Calculated properties

DFT-PBEsol predicts that ZnMgO$_{2}$ (P$\bar{6}$m2, no. 187) (under biaxial strain of -2% in the (0001) plane) has a longitudinal acoustic velocity (polycrystalline average) of 6.911 km/s, a polycrystalline transverse sound velocity of 3.260 km/s and an elastic Debye temperature θ$_{D}$ of 492.0 K. DFT-PBE predicts that Na$_{4}$H$_{3}$F (Pm$\bar{3}$m, no. 221) has a longitudinal acoustic velocity (polycrystalline average) of 5.755 km/s, a polycrystalline transverse sound velocity of 3.553 km/s and an elastic Debye temperature θ$_{D}$ of 486.3 K.